DFT results

Calculations on MoOF4 adsorbed on a full inhibitor layer of bis(dimethylamino)dimethylsilane (bound by SiMe2(NMe2)2 → SiC6H17N2* + ½ H2; 2.0 per nm²) on clean (110) surface of molybdenum (10 Pa gas pressure, 1.54 nm² cell) with transition-state theory on r2SCAN+rVV10 (remark: not checked against measurements; the inhibitors move aside, over an unknown barrier; with estimated vibrations) yield a log10 of the equilibrium fractional coverage by the intact molecule at 400 °C, ignoring reactions of 0.0.
Calculations on Mo(CO)6 adsorbed on a full inhibitor layer of 2,2,6,6-tetramethyl-3,5-heptanedione (enol) (bound by Hthd + NH2* → C11H19O2* + NH3; 1.7 per nm²), less one molecule per cell, on amorphous Si3N4 with 4.3 NH2 and 4.3 NH per nm² (1.16 nm² cell, gas at 10 Pa) with transition-state theory on r2SCAN+rVV10 (remark: not checked against measurements; one patch of a glass that a learned potential made; the reference layer relaxed to a lower form; the slab has a lower form; with estimated vibrations) yield a log10 of the equilibrium fractional coverage by the intact molecule at 250 °C, ignoring reactions of -7.0.
Calculations on (dimethylamino)trimethylsilane adsorbed on bare noncrystalline HfO2 (10 Pa gas pressure, 1.19 nm² cell) with transition-state theory on rev-vdW-DF2//r2SCAN+rVV10 (remark: this method missed its lab check on desorption; one patch of a glass that a learned potential made) yield a log10 of the equilibrium fractional coverage by the intact molecule at 250 °C, ignoring reactions of -1.2.
With transition-state theory on optB88-vdW//r2SCAN+rVV10, we obtain for RuO4 adsorbed on a full inhibitor layer of acetylacetone (enol) (bound by Hacac → C5H7O2* + ½ H2; 2.7 per nm²), less one molecule per cell, on clean (111) surface of copper (10 Pa gas pressure, 1.48 nm² cell) (remark: not checked against measurements; the inhibitors move aside, over an unknown barrier; with estimated vibrations) a log10 of the equilibrium fractional coverage by the intact molecule at 250 °C, ignoring reactions of 0.0.
Calculations on dichlorobis(cyclopentadienyl)hafnium adsorbed on a full inhibitor layer of acetylacetone (enol) (bound by Hacac → C5H7O2* + ½ H2; 2.7 per nm²), less one molecule per cell, on clean (110) surface of tungsten (10 Pa gas pressure, 1.48 nm² cell) with transition-state theory on rev-vdW-DF2//r2SCAN+rVV10 (remark: not checked against measurements; with estimated vibrations) yield a log10 of the equilibrium fractional coverage by the intact molecule at 250 °C, ignoring reactions of 0.0.
With transition-state theory on HSE06-D3(BJ)//r2SCAN+rVV10, we obtain for tetrakis(dimethylamido)hafnium adsorbed on a full inhibitor layer of 2,2,6,6-tetramethyl-3,5-heptanedione (enol) (bound by Hthd + OH* → C11H19O2* + H2O; 1.4 per nm²), less one molecule per cell, on a-SiO2 with an OH site density of 4.1 sites/nm² (10 Pa gas pressure, 1.45 nm² cell) (remark: not checked against measurements; one patch of a glass that a learned potential made; the slab has a lower form; with estimated vibrations) a log10 of the equilibrium fractional coverage by the intact molecule at 250 °C, ignoring reactions of -8.1.
Calculations on ethanol adsorbed on a-Al2O3 with an OH site density of 7.2 sites/nm² (10 Pa gas pressure, 1.11 nm² cell) with transition-state theory on HSE06-D3(BJ)//r2SCAN+rVV10 (remark: not checked against measurements; one patch of a glass that a learned potential made; the slab has a lower form) yield a log10 of the equilibrium fractional coverage by the intact molecule at 250 °C, ignoring reactions of -3.4.
Calculations on (cyclopentadienyl)tris(dimethylamido)hafnium adsorbed on a full inhibitor layer of butanoic acid (bound by nPrCOOH → C4H7O2* + ½ H2; 6.3 per nm²) on clean (0001) surface of ruthenium (10 Pa gas pressure, 1.57 nm² cell) with transition-state theory on r2SCAN+rVV10 (remark: not checked against measurements; with estimated vibrations) yield a log10 of the equilibrium fractional coverage by the intact molecule at 250 °C, ignoring reactions of -10.1.